DFT results

rhombohedral Mg2TiGeO6 in R3, F substitutional on O (F_O) (site 2 of 2), 1 in 24
functional: HSE06
calculated widest gap near the Fermi level: 3.767 eV
calculated gap between filled and empty levels: 0.898 eV
net spin moment of the cell: 1 μB
largest spin moment on one atom: 0.619 μB

Cs2LiIrC6N6 in Fm-3m
functional: HSE06
calculated widest gap near the Fermi level: 6.715 eV
calculated gap between filled and empty levels: 6.715 eV